| compound | symmetry | case | theory | remark | result |
|---|---|---|---|---|---|
| Zr3Ta2Ti3Si8 | Pm | - | DFT-PBEsol | - | N(E) within ~0.4 eV of E_F 0.473 states/eV per atom |
| Sr3Au2Sn2Pb2 | Cm | - | rVV10 | - | N(E) within ~0.4 eV of E_F 0.405 states/eV per atom |
| Ti3Ga | Pm-3n | - | HSEsol | - | N(E) within ~0.4 eV of E_F 0.926 states/eV per atom |
| CeMnSi | P4/nmm | point defect V_Mn^{0}, 24-atom cell | DFT-PBEsol | - | N(E) within ~0.4 eV of E_F 2.262 states/eV per atom |
| MgLa2Y | P4mm | - | DFT-HSE06 | - | N(E) within ~0.4 eV of E_F 1.066 states/eV per atom |
| PuRuB4 | Cmmm | - | r2SCAN-L | not the ground state | N(E) within ~0.4 eV of E_F 0.506 states/eV per atom; DOS spin polarization near E_F 51.48 %; highest spin magnetic moment among all atomic sites 4.523 μB |
| ScRuAl5 | P4/mmm | point defect Au_Ru, 1 in 4 | DFT-HSE06 | - | N(E) within ~0.4 eV of E_F 0.241 states/eV per atom |
| TiRh3 | Pm-3m | point defect Hf_Ti, 1 in 8 | DFT-HSE06 | - | N(E) within ~0.4 eV of E_F 0.581 states/eV per atom |
| LiCaSi2 | Pnma | point defect Mg_Li, 25% Mg | DFT-PBEsol | - | N(E) within ~0.4 eV of E_F 0.257 states/eV per atom |
| Ca2Zn3 | Immm | Al substituting for Zn (site 1 of 2), 16.7% Al | DFT-PBEsol | - | N(E) within ~0.4 eV of E_F 0.508 states/eV per atom |
| NiNbGe2 | P4/nmm | point defect V_Ge^{0} (4-fold site), 32-atom cell | DFT-PBEsol | - | N(E) within ~0.4 eV of E_F 0.629 states/eV per atom; highest spin magnetic moment among all atomic sites 0.000 μB |
| TaMo2RuGe8 | Pm | neutral Ge vacancy (site 4 of 8), 24-atom cell | DFT-r2SCAN | - | N(E) within ~0.4 eV of E_F 0.394 states/eV per atom |
| Pt4Ni3Al2 | C2/m | point defect Al_Ni^{0} (next to 3 Al, 3 Ni and 6 Pt), 36-atom cell | DFT-HSE06 | - | N(E) within ~0.4 eV of E_F 0.514 states/eV per atom |
| LaIrCoSi2 | I-4m2 | point defect Zn_Co, 1 in 5 | HSEsol | - | N(E) within ~0.4 eV of E_F 0.294 states/eV per atom |
| Mn4NiAuN2 | P-6m2 | point defect Pd_Ni, 1 in 4 | OFR2 | - | N(E) within ~0.4 eV of E_F 0.597 states/eV per atom; DOS spin polarization near E_F -21.58 %; total spin magnetic moment of the cell 48.37 μB; highest spin magnetic moment among all atomic sites 3.177 μB |
| Co2AlSi2 | C2/m | - | SCAN | - | N(E) within ~0.4 eV of E_F 0.319 states/eV per atom |
| DyFe4Si2 | P4_2/mnm | - | DFT-HSE06 | - | N(E) within ~0.4 eV of E_F 0.402 states/eV per atom; DOS spin polarization near E_F -19.80 %; highest spin magnetic moment among all atomic sites 4.938 μB |
| IrCu2 | P-3m1 | point defect Co_Cu, 1 in 18 | DFT-PBEsol | - | N(E) within ~0.4 eV of E_F 0.772 states/eV per atom; DOS spin polarization near E_F -10.81 %; total spin magnetic moment of the cell 1.905 μB; highest spin magnetic moment among all atomic sites 1.438 μB |
| BaRh2GaAs | I4mm | point defect Bi_As, 1 in 5 | DFT-HSE06 | - | N(E) within ~0.4 eV of E_F 0.252 states/eV per atom |
| Ru2Co3NiAl6 | Pmmm | point defect Ni_Al^{0} (next to 6 Al, 4 Co, 2 Ni and 2 Ru), 24-atom cell | DFT-r2SCAN | doubtful | N(E) within ~0.4 eV of E_F 0.459 states/eV per atom; DOS spin polarization near E_F -5.07 %; total spin magnetic moment of the cell 2.953 μB; highest spin magnetic moment among all atomic sites 0.952 μB |
| Ca3Mg7In4 | P-1 | Y substituting for Ca (18-fold site), 1 in 6 | optPBE-vdW | - | N(E) within ~0.4 eV of E_F 0.482 states/eV per atom |
| TaRh2Al | I4/mmm | - | WC | - | N(E) within ~0.4 eV of E_F 0.480 states/eV per atom |
| L21 MnCo2Si | - | point defect As_Mn, 1 in 8 | DFT-HSE06 | - | N(E) within ~0.4 eV of E_F 0.239 states/eV per atom; DOS spin polarization near E_F 26.68 %; total spin magnetic moment of the cell 38.61 μB; highest spin magnetic moment among all atomic sites 3.547 μB |
| La5Pd2Ga | Fmmm | - | MS0 | doubtful: the average over energy may be far from the value at the Fermi level itself, and can even change the other way | N(E) within ~0.4 eV of E_F 1.022 states/eV per atom |
| TiNi5 | Cmmm | - | DFT-HSE06 | - | N(E) within ~0.4 eV of E_F 0.572 states/eV per atom |
| HfZr3Bi4 | Pmmn | point defect V_Zr^{0} (next to 6 Bi, 1 Hf and 3 Zr), 32-atom cell | DFT-HSE06 | - | N(E) within ~0.4 eV of E_F 0.487 states/eV per atom |
| Ag3In4Sn | P3m1 | point defect Pb_Sn, 1 in 4 | DFT-r2SCAN | doubtful: the cells may differ in a second way, such as a distortion that only some of them made, so their differences needn't come from the stated change | N(E) within ~0.4 eV of E_F 0.367 states/eV per atom |
| SrMg8Ir4 | I4/mmm | - | r2SCAN+SOC | - | N(E) within ~0.4 eV of E_F 0.568 states/eV per atom |
| VNi2Ga | P6_3/mmc | point defect v_Ni^{0}, 32-atom cell | DFT-PBEsol | - | N(E) within ~0.4 eV of E_F 0.780 states/eV per atom; DOS spin polarization near E_F 3.69 %; total spin magnetic moment of the cell 0.992 μB; highest spin magnetic moment among all atomic sites 0.852 μB |
| NiAs-type AlP | P63/mmc | - | SOGGA | - | N(E) within ~0.4 eV of E_F 0.201 states/eV per atom |
| Heusler TiCu2Al | - | point defect Zr_Ti, 1 in 8 | HSE12s | - | N(E) within ~0.4 eV of E_F 0.333 states/eV per atom |
| Ag5Cu2 | R-3m | point defect Pd_Ag (site 1 of 3), 1 in 20 | DFT-PBEsol | - | N(E) within ~0.4 eV of E_F 0.269 states/eV per atom |